the asymmetric 48.6° grain boundary (2 -5 0)/(-14 -1 8) (Σ87) in fluorite CoSi2 was studied in r2SCAN meta-GGA (remark: without spin, though a magnetic state lies lower), where its radius of the largest interstitial hole, to the nearest nucleus equals 2.47 Å.
Within r2SCAN meta-GGA, the Σ3 (11-1)/(-1-15)[1-10] asymmetric tilt grain boundary in CsCl-type NiAl is found to have a radius of the largest interstitial hole, to the nearest nucleus of 2.03 Å.
Within r2SCAN meta-GGA, the 41° (1 -1 3)/(-2 -3 4) asymmetric grain boundary in MnP-type RhSi is found to have a radius of the largest interstitial hole, to the nearest nucleus of 2.31 Å.
the Σ = 59 (553) symmetric tilt grain boundary about the [1-10] axis in fcc Rh was studied in r2SCAN meta-GGA, where its radius of the largest interstitial hole, to the nearest nucleus equals 2.16 Å.
the Σ3 (110)/(114)[1-10] ATGB in CsCl-type RhAl was studied in r2SCAN meta-GGA, where its radius of the largest interstitial hole, to the nearest nucleus equals 2.08 Å.
the Σ17 (530)[001] symmetric tilt grain boundary in fcc Ir was studied in r2SCAN meta-GGA, where its radius of the largest interstitial hole, to the nearest nucleus equals 2.20 Å.
the (21-34) boundary between twin-related grains of WC in the WC crystal structure was studied in r2SCAN meta-GGA, where its radius of the largest interstitial hole, to the nearest nucleus equals 1.96 Å.
the asymmetric (-5 5 -6)/(2 1 -1) grain boundary with 82° misorientation in θ-CuAl<sub>2</sub> was studied in r2SCAN meta-GGA, where its radius of the largest interstitial hole, to the nearest nucleus equals 2.16 Å.
Within r2SCAN meta-GGA, the Σ75 (7-51)[11-2] symmetric tilt grain boundary in fcc Ag (remark: a lower structure may exist) is found to have a radius of the largest interstitial hole, to the nearest nucleus of 2.04 Å.
Within r2SCAN meta-GGA, the 39-degree asymmetric boundary where the (2 -1 2) face of one C11b WSi<sub>2</sub> grain meets the (3 -7 14) face of another (remark: a lower structure may exist) is found to have a radius of the largest interstitial hole, to the nearest nucleus of 2.23 Å.
Within r2SCAN meta-GGA, the Σ19 (116)[1-10] symmetrical tilt grain boundary in body-centered cubic tantalum is found to have a radius of the largest interstitial hole, to the nearest nucleus of 2.10 Å.
the (31-43) twin boundary in hcp Ru was studied in r2SCAN meta-GGA, where its radius of the largest interstitial hole, to the nearest nucleus equals 2.14 Å.
the asymmetric 45.0° grain boundary (4 -4 1)/(-1 -14 10) (Σ99) in fcc Cu was studied in r2SCAN meta-GGA, where its radius of the largest interstitial hole, to the nearest nucleus equals 2.02 Å.
Within r2SCAN meta-GGA, the Σ41 (540)[001] symmetric tilt grain boundary in CsCl-type RuAl (remark: a lower structure may exist; may depend on the cell's size) is found to have a radius of the largest interstitial hole, to the nearest nucleus of 2.27 Å.
the Σ25 (430)[001] symmetric tilt grain boundary in diamond-cubic C was studied in r2SCAN meta-GGA, where its radius of the largest interstitial hole, to the nearest nucleus equals 1.70 Å.
(10-11)[1-210] symmetric tilt grain boundary in hcp Re was studied in r2SCAN meta-GGA, where its radius of the largest interstitial hole, to the nearest nucleus equals 1.95 Å.
Within r2SCAN meta-GGA, the rock-salt TiN Σ3 (441)/(225)[1-10] asymmetric tilt grain boundary is found to have a radius of the largest interstitial hole, to the nearest nucleus of 2.01 Å.
the Σ13 (320)[001] symmetric tilt grain boundary in rock-salt HfN was studied in r2SCAN meta-GGA, where its radius of the largest interstitial hole, to the nearest nucleus equals 2.20 Å.
the asymmetric 83° grain boundary (0 1 -3)/(-5 6 7) in D022 Al3Ti was studied in r2SCAN meta-GGA, where its radius of the largest interstitial hole, to the nearest nucleus equals 2.26 Å.
Within r2SCAN meta-GGA, the Σ5 (110)/(7-10)[001] asymmetric tilt grain boundary in bcc Mo is found to have a radius of the largest interstitial hole, to the nearest nucleus of 2.14 Å.
Within r2SCAN meta-GGA, the Σ21 (541)[-111] symmetric tilt grain boundary in bcc W is found to have a radius of the largest interstitial hole, to the nearest nucleus of 2.04 Å.
Within r2SCAN meta-GGA, the asymmetric 54.0° grain boundary (-2 -11 8)/(-4 -1 2) (Σ63) in L12 Al3Sc is found to have a radius of the largest interstitial hole, to the nearest nucleus of 2.45 Å.
Within r2SCAN meta-GGA, the (110) interface between twin-related β-Ga<sub>2</sub>O<sub>3</sub> domains (remark: a lower structure may exist) is found to have a radius of the largest interstitial hole, to the nearest nucleus of 2.17 Å.
the rock-salt MgO Σ3 (11-1)/(-1-15)[1-10] asymmetric tilt grain boundary was studied in r2SCAN meta-GGA, where its radius of the largest interstitial hole, to the nearest nucleus equals 2.09 Å.